Calculated properties

At the WC level, SrSc2PbO6 (R32) (remark: doubtful: it includes the strain energy of another functional's geometry) shows a formation energy from the elements of -2.78 eV/atom.
According to PET-OMAD-S+D3(BJ) (machine-learned potential), 1T-SnSSe has a formation energy from the elements of -0.47 eV/atom.
According to PET-OMat-S (machine-learned potential), GaGeN2 (P63/mmc) has a formation energy from the elements of 0.36 eV/atom.
At the PBE+U level, Cs2RbCr2F9 (P63/mmc) shows a formation energy from the elements of -3.11 eV/atom.